Calculations on the reaction in which H₂O₂ in water oxidizes the germanium–silicon bond of the SiGe model cluster GeH₂F-SiH₃ (3 extra explicit H2O, [etchant] = 1 M, multistep oxidation pathway) with LC-ωPBE-D3(BJ)/SMD//B3LYP-D4 (remark: this method missed its lab check; ωB97M-V's barriers for Ge and SiGe are far above those from measured etch rates) yield a Gibbs energy barrier at 25 °C (largest rise from the reactants or any minimum reached first) of 123.5 kJ/mol and a log10 of the Eyring rate per bond in s⁻¹ (25 °C, 1 mol/L of etchant) of -8.8.
Calculations on the aqueous cleavage of the Si-F bond of Si(SiH3)3-F (a cluster model of silicon after a halogen's etch) by HO2⁻ (keeping its O-O bond) (1 M etchant, 3 more waters treated explicitly, associative channel) with LC-ωPBE-D3(BJ)/SMD//B3LYP-D4 (remark: this method missed its lab check; another of the molecules may react from a side branch more easily) yield a Gibbs energy barrier at 25 °C (largest rise from the reactants or any minimum reached first) of 38.5 kJ/mol and a log10 of the Eyring rate per bond in s⁻¹ (25 °C, 1 mol/L of etchant) of 6.1.
Calculations on the aqueous cleavage of the Ge-Ge bond of GeH2(GeH3)-GeH3 (a cluster model of germanium) by F⁻ (4 further explicit waters, etchant at 1 mol/L, direct path with no adduct) with LC-ωPBE-D3(BJ)/SMD//B3LYP-D4 (remark: this method missed its lab check; ωB97M-V's barriers for Ge and SiGe are far above those from measured etch rates) yield a Gibbs energy barrier at 25 °C (largest rise from the reactants or any minimum reached first) of 166.6 kJ/mol and a log10 of the Eyring rate per bond in s⁻¹ (25 °C, 1 mol/L of etchant) of -16.4.
With r2SCAN-D4/SMD//B3LYP-D4, we obtain for the aqueous scission of the zirconium–oxygen bond in ZrF₃-OZr(OH)₃ (a molecular model for ZrO₂) by HF in the presence of H₃O⁺ (reactants plus 3 explicit H2O, preformed etchant complex conc. 1 M, incoming group attaches to the metal first) (remark: this method missed its lab check; the metal has fewer neighbors than in many solids, so may react far more easily than its film; the metal may hold too few waters; ωB97M-V's barriers on metals are below measured ones; forms with a further bridge, which can be much lower, were left out) a Gibbs energy barrier at 25 °C (largest rise from the reactants or any minimum reached first) of 38.6 kJ/mol and a log10 of the Eyring rate per bond in s⁻¹ (25 °C, 1 mol/L of preassociated etchant) of 6.0.